Calculations on Lu₃PbB (Pm-3m, #221) with DFT-r2SCAN yield a shear modulus of 63.4 GPa and an elastic modulus of 148 GPa.